| Crystal | Symmetry | Functional | Result |
|---|---|---|---|
| Y2Cu3Ga | Imm2 | r2SCAN meta-GGA | unscreened intraband plasma energy 4.57 eV; unscreened plasma energy (minimum over polarisation directions) 4.16 eV; lowest plasmon excitation energy 13.00 eV; Q_LSP (−ε′/ε″) at 633 nm 0.95; solar absorptivity of the opaque material 32 %; VLT (10 nm film) 42 % |
| Hf3Ni2PdAl3 | P-62m | r2SCAN meta-GGA | average Bader charge of Hf 1.53 e; average Bader charge of Ni -2.25 e; average Bader charge of Pd -3.19 e; average Bader charge of Al 1.03 e |